Computed values

wurtzite BN; PBE; D_calc: 3.455 g/cm^3; avg. NN distance r_NN: 1.567 angstrom; a: 2.554 angstrom; c-axis length: 4.224 angstrom; avg. NN distance at the B site (4 neighbors): 1.571 angstrom [lab value: density 3.48 g/cm³ (wurtzite, 300 K), a = 2.55, c = 4.213 Å (w-BN, 298 K, X-ray structural analysis)]
LaTi2RuO6 (Cm); PBEsol; D_calc: 6.080 g/cm^3; avg. NN distance r_NN: 2.004 angstrom; a: 5.512 angstrom; b lattice parameter: 5.457 angstrom; c-axis length: 7.842 angstrom; conventional-cell β: 91.50 degrees
MgCdZn2O4 (Amm2); PBEsol; D_calc: 5.111 g/cm^3; avg. NN distance r_NN: 1.989 angstrom
ordered Ge0.25Si0.75C (Cm); PBEsol; D_calc: 3.966 g/cm^3; avg. NN distance r_NN: 1.894 angstrom; a: 11.56 angstrom; b lattice parameter: 3.112 angstrom; c-axis length: 5.390 angstrom; conventional-cell β: 117.8 degrees
HfTi3Si4 (Pm), Pm order with 30% unlike pairs; r2SCAN; D_calc: 5.886 g/cm^3; avg. NN distance r_NN: 2.497 angstrom; a: 6.610 angstrom; b lattice parameter: 3.664 angstrom; c-axis length: 10.12 angstrom; conventional-cell β: 90.07 degrees
AgCoF6K2 (Fm-3m); PBE; D_calc: 3.798 g/cm^3; avg. NN distance r_NN: 2.208 angstrom; a: 8.563 angstrom; avg. NN distance at the Co site (6 neighbors): 1.956 angstrom
AlGa3N3Sb (P3m1); PBEsol; D_calc: 5.622 g/cm^3; avg. NN distance r_NN: 2.027 angstrom; a: 3.155 angstrom; c-axis length: 13.70 angstrom; avg. NN distance at the N site (4 neighbors): 1.939 angstrom
rock-salt SiC (Fm-3m); PBEsol; D_calc: 4.060 g/cm^3; avg. NN distance r_NN: 2.016 angstrom; a: 4.033 angstrom; shortest Si–X distance (X any atom): 2.016 angstrom [lab value: SiC (α, P63mc): density 3.214 g/cm³]
zinc-blende AlP (F-43m), -1% biaxial strain in the (110) plane; PBEsol; D_calc: 2.382 g/cm^3; avg. NN distance r_NN: 2.354 angstrom; min. P–1NN distance: 2.354 angstrom; maximum first-shell bond length around phosphorus: 2.364 angstrom; ε_⊥ (normal to the (110) plane): 0.691 % [lab value: unstrained AlP (cubic, F-43m): density 2.4 g/cm³ (300 K)]
C3GeSn4 (P-43m); PBE; D_calc: 6.269 g/cm^3; avg. NN distance r_NN: 2.300 angstrom; a: 5.367 angstrom; avg. NN distance at the Sn site (4 neighbors): 2.328 angstrom
CsCl-type CsI (Pm-3m); PBE; D_calc: 4.256 g/cm^3; avg. NN distance r_NN: 4.038 angstrom; a: 4.663 angstrom; avg. NN distance at the Cs site (8 neighbors): 4.038 angstrom [lab value: density 4.526 g/cm³ (given as specific gravity), a = 4.56 Å (CsCl type (B2), 298 K)]
O6TeW (P4/mmm); PBE; D_calc: 6.038 g/cm^3; avg. NN distance r_NN: 1.911 angstrom; a: 3.828 angstrom; c-axis length: 7.645 angstrom; avg. NN distance at the Te site (6 neighbors): 1.915 angstrom